Computed values

[DD-PBE0] CFN in I4mm, at 2 GPa: strong optical absorption onset E_onset at 10 μm⁻¹ = 11.54 eV, R at 589 nm = 3.331 %, refractive index at a wavelength of 589 nm = 1.447, extinction coefficient at 589 nm = 0.000, refractive index at a wavelength of 193 nm = 1.519, extinction coefficient at 193 nm = 0.000
[DFT-HSE06] Cs2LiAlH6 in Fm-3m: strong optical absorption onset E_onset at 10 μm⁻¹ = 5.127 eV, R at 589 nm = 10.01 %, refractive index at a wavelength of 589 nm = 1.925, extinction coefficient at 589 nm = 0.000, refractive index at a wavelength of 193 nm = 2.380, extinction coefficient at 193 nm = 1.055
[QSGW] LaScAl2O6 in P-3m1: strong optical absorption onset E_onset at 10 μm⁻¹ = 7.231 eV, R at 589 nm = 9.306 %, refractive index at a wavelength of 589 nm = 1.878, extinction coefficient at 589 nm = 0.000, refractive index at a wavelength of 193 nm = 2.185, extinction coefficient at 193 nm = 0.000
[DFT-HSE06] chalcopyrite silver aluminum selenide in I-42d, +1% uniaxial strain along [001]: strong optical absorption onset E_onset at 10 μm⁻¹ = 3.839 eV, R at 589 nm = 18.50 %, refractive index at a wavelength of 589 nm = 2.509, extinction coefficient at 589 nm = 0.001, refractive index at a wavelength of 193 nm = 2.414, extinction coefficient at 193 nm = 1.622; vs expt.: unstrained AgAlSe2 (chalcopyrite, I-42d): refractive index = 2.47
[MGGAC] SrCuSF in P4/nmm, -3.6% uniaxial strain along [001]: strong optical absorption onset E_onset at 10 μm⁻¹ = 3.455 eV, R at 589 nm = 16.09 %, refractive index at a wavelength of 589 nm = 2.340, extinction coefficient at 589 nm = 0.000, refractive index at a wavelength of 193 nm = 1.966, extinction coefficient at 193 nm = 0.815
[MS0] Cs4Au2PBi in Amm2: strong optical absorption onset E_onset at 10 μm⁻¹ = 1.790 eV, R at 589 nm = 32.82 %, refractive index at a wavelength of 589 nm = 3.429, extinction coefficient at 589 nm = 0.895, refractive index at a wavelength of 193 nm = 1.171, extinction coefficient at 193 nm = 1.024
[HSE06+D3(BJ)] SeOCl2 in P21/m, at 1.5 GPa: strong optical absorption onset E_onset at 10 μm⁻¹ = 4.383 eV, R at 589 nm = 13.05 %, refractive index at a wavelength of 589 nm = 2.131, extinction coefficient at 589 nm = 0.000, refractive index at a wavelength of 193 nm = 1.483, extinction coefficient at 193 nm = 1.222
[DSH] BeHg3S4 in P-43m, at 1 GPa: strong optical absorption onset E_onset at 10 μm⁻¹ = 2.772 eV, R at 589 nm = 24.17 %, refractive index at a wavelength of 589 nm = 2.910, extinction coefficient at 589 nm = 0.250, refractive index at a wavelength of 193 nm = 2.716, extinction coefficient at 193 nm = 1.117